Al4InSb5 [R3m]; PBE; E_f -0.2 eV/atom
Pt3Se4Te2 [P-3m1]; PBE+D3(BJ); E_f -0.4 eV/atom
ferroelectric lithium tantalate [R3c]; LAK (remark: doubtful: it includes the strain energy of another functional's geometry); E_f -3.1 eV/atom; vs expt.: formation enthalpy = -1419.2 kJ/mol (hexagonal, 298 K)
ZrZnCu2Se4 [I-42m]; PBE (remark: doubtful: it includes the strain energy of another functional's geometry); E_f -0.6 eV/atom